Calculated properties

Experimentally, unstrained SnSe2 (CdI2 type, P-3m1) has a smallest direct gap of 1.62 eV (single crystal, 300 K, forbidden direct transitions, optical absorption edge).
Task: estimate the r²SCAN+D3(BJ) result for 1T-SnSe2 in P-3m1 ((0001) in-plane biaxial strain of +1.5%).
Answer: calculated smallest direct gap 1.130 eV

Task: estimate the DFT-PBEsol result for Mg2SSe in R-3m (-3% biaxial strain in the (0001) plane).
Answer: calculated smallest direct gap 2.698 eV

Q: What does HSE06+D3 give for MgBi2Te4 in R-3m?
A: The calculated smallest direct gap is 1.189 eV.

In the lab, ZnS (sphalerite, F-43m) shows a band gap of 3.6 eV.
Q: What does TASK give for 9R-ZnS in R3m?
A: The calculated smallest direct gap is 3.926 eV.